Computed values

formula, space group, method, remark, ΔEf [eV/atom]
tetragonal As2Au2Ca, "I4/mmm, tetragonal", DFT-r2SCAN, -, -0.43
monoclinic H4Rb4S3Te, "Cm, monoclinic", DFT (LDA), doubtful: it includes the strain energy of another functional's geometry, -0.71